We ran HSE on the strontium indium iron fluoride SrInFeF6 (P3m1) (remark: without LO-TO splitting) and found that its maximum zone-center phonon frequency (no LO-TO splitting) is 521 cm-1.
When Ni2In3 (P-3m1) (+1.6% uniaxial strain along [11-20], other dimensions held) is calculated with GGA-PBEsol (remark: without LO-TO splitting), the maximum zone-center phonon frequency (no LO-TO splitting) is 209 cm-1.
When Ag3Au3H4F2 (Cm) is calculated with GGA-PBEsol, the ΔEf is -0.18 eV atom⁻¹.
When the Mn-Fe compound Mn3Fe5 (R32) is calculated with r²SCAN, the calculated density is 6.979 g/cm³, the mean nearest-neighbor separation is 2.431 angstrom, the a-axis lattice constant is 6.848 angstrom, the mean bond length at the Mn site for 12-fold coordination is 2.709 angstrom and the mean bond length at the Fe site for 12-fold coordination is 2.662 angstrom.